Ti3Al (100) surface (#59), 9.2 Å thick layer
functional: DFT (r2SCAN)
density of states within about 0.2 eV of the Fermi level: 1.152 states/eV per atom

CuGeP2 (I-42d), (110) surface, 5.6 Å film
functional: DFT (PBEsol)
density of states within about 0.2 eV of the Fermi level: 0.644 states/eV per atom

MgLaRhGe2 (100) surface (#119), 12.5 Å thick layer
functional: EV93
density of states within about 0.2 eV of the Fermi level: 0.580 states/eV per atom

RuIr (P-6m2)
functional: DFT (r2SCAN)
density of states within about 0.2 eV of the Fermi level: 0.858 states/eV per atom

SrRuIrGa2 (100) surface (#119), 8.5 Å thick layer
functional: DFT (r2SCAN)
density of states within about 0.2 eV of the Fermi level: 0.660 states/eV per atom

Y3AlSe2 (001) surface (#71), 12.7 Å thick layer
functional: DFT (PBEsol)
density of states within about 0.2 eV of the Fermi level: 0.240 states/eV per atom

LaIrAl2 (R3m), (11-20) surface, 10.9 Å film
functional: HISS+SOC
density of states within about 0.2 eV of the Fermi level: 0.366 states/eV per atom

IrRhZnGa (110) surface (#216), 8.5 Å thick layer
functional: HSE12
remark: doubtful
density of states within about 0.2 eV of the Fermi level: 0.333 states/eV per atom